DFT results

formula  symmetry  functional  Θ_D (elastic) [K]
Co2NbB4  No. 71  DFT-PBEsol  866.4
In4NP2Sb  No. 156  DFT-PBEsol  236.5
Nb2HfCaB8  No. 71  DFT-PBEsol  883.2
Nb4CN3  No. 38  DFT-PBEsol  739.5
Si5Ge3Sn2  No. 160  DFT-PBEsol  357.6
Sr2SiO4  No. 139  PBEsol+D3  604.1
AlGa2ScN4  No. 10  DFT-PBEsol  751.2
WHfLi2O6  No. 148  DFT-HSE06  543.9
ZnRh2Ti  No. 123  DFT-HSE06  434.8
Ca4SOF4  No. 12  DFT-PBEsol  480.8
HfZn2O4  No. 65  PBE0  421.9
GaPOS3  No. 1  DFT-PBEsol  304.3
LaAgGa2  R-3m  DFT-HSE06  269.3
LiAgNaSb  No. 186  PET-OMat-S (machine-learned potential)  188.4
ZrMoSiGe  Pmm2  DFT-PBEsol  404.4
Sr2BaAl  P4mm  DFT-HSE06  175.4
NiAuS2  No. 166  DFT-PBEsol  266.2
In3Pt3Zr2Hf  No. 38  DFT-PBEsol  273.7
SnCuPdAg  No. 119  DFT-PBEsol  236.3
ScPbIO6  P312  HISS  355.7
ZnHg3S3Se  No. 6  DFT-PBEsol  182.8
LuYO3  P21/m  DFT-PBEsol  326.2
InTl2Co4Mn  No. 47  DFT-PBEsol  296.2
La4P3Sb  No. 65  DFT-PBEsol  292.1